First-principles data

DFT-PBEsol predicts that a single B adatom on Pd(111) has a distance to the nearest Pd atom (at the easiest hop's saddle) of 1.87 Å, a height above the clean surface's outermost atom (at the easiest hop's saddle) of 0.85 Å, a Bader charge (at the easiest hop's saddle) of 0.62 e and a magnitude of its Hirshfeld spin moment (at the easiest hop's saddle) of 0.00 μB.